Formula & Symmetry & Method & Result \\
\hline
PbY5Te4 & I4/m & r2SCAN+rVV10 & Wulff shape elongation 1; flatness of the equilibrium crystal shape 1.001; surface energy weighted by Wulff facet area fractions 0.62 J/m^2; formation energy ΔE_f for a 5 nm crystallite -1.276 eV atom⁻¹; degree of sphericity of the equilibrium crystal habit 0.82 \\
Hf2ON2 & P1, no. 1 & an optimally tuned hybrid (PBE-based, with a spin-orbit correction) & calculated direct–fundamental bandgap difference (optimally tuned hybrid functional) 0.18 eV \\